Computed values

With PET-OMat-S (machine-learned potential), we obtain for ordered Cd0.5Mg0.5Se0.25Te0.75 (space group #156) a minimum optical phonon frequency ω_min at the Γ point (imaginary modes negative) of 24.45 cm-1.
Calculations on dicobalt germanide (Co2Ge) (space group #225) with PBEsol yield a density of states N(E) averaged over approximately EF ± 0.4 eV of 1.625 states/eV per atom and a maximum zone-centre vibrational frequency of the computational cell of 321.9 cm-1.
Calculations on TiNb5 (space group #65) (under an applied pressure of 10 GPa) with HSE06 yield a cell volume per atom of 16.8 A^3/atom.
With HSE06, we obtain for RbVCl6 (space group R-3) a computed bandgap energy of 2.01 eV.
With r2SCAN, we obtain for NiAg4Sn (space group #12) a density ρ of 9.898 g/cm^3, a mean NN distance of 2.702 Å, a unit-cell parameter a of 9.363 Å, a b lattice parameter of 4.437 Å, a length of lattice vector c of 5.451 Å and a conventional unit-cell parameter β of 115.6 °.
Calculations on Ca2Sb2O7 (space group C2/m) with HISS yield a computed Eg^dir of 5.531 eV.
With HSE06, we obtain for Li2InCl3 (space group Immm) (remark: without LO-TO splitting) a top zone-centre optical mode of 337 cm-1.
Calculations on ordered Li2S0.5Se0.5 (space group #123) with B1WC yield a computed bandgap energy of 3.83 eV.
With AM05, we obtain for AlMo7 (space group P4/mmm) a cell volume per atom of 15.1 A^3/atom.
With PBEsol, we obtain for Ca2ZnNi2 (space group #71) (+0.8% equibiaxial strain in (100)) (remark: without LO-TO splitting) a top zone-centre optical mode of 223 cm-1.
With r2SCAN, we obtain for Sr2Ca4TeSe5 (space group #5) (remark: without LO-TO splitting) a top zone-centre optical mode of 228 cm-1.
With BEEF-vdW, we obtain for CrP2 (space group P-6m2) (remark: doubtful: the gap is so narrow that the bands may be crossed or inverted) a computed bandgap energy of 0.06 eV.
With r2SCAN, we obtain for CoNi5 (space group P4/mmm) (-1.6% uniaxial strain along [110]) a cell volume per atom of 10.5 A^3/atom.
With r2SCAN, we obtain for Ti2Sn (space group #194) (+3% equibiaxial strain in (0001)) a density of states N(E) averaged over approximately EF ± 0.2 eV of 0.546 states/eV per atom, a strain energy per atom of 29.50 meV atom⁻¹ and an average in-plane stress (tensile positive) of 8.030 GPa.
Calculations on KAgO (space group P4/nmm) with HSE06 yield a computed Eg^dir of 1.167 eV.
Calculations on B2PSb (space group #160) (+4.5% equibiaxial strain in (0001)) with r2SCAN yield a minimum optical phonon frequency ω_min at the Γ point (imaginary modes negative) of 154.7 cm-1, a direction-averaged lattice contribution to the thermal conductivity at 300 K of 58.63 W/mK, a c-axis lattice thermal conductivity at 300 K of 62.61 W/mK and an average lattice thermal conductivity of the isotopically pure crystal at 300 K of 62.73 W/mK.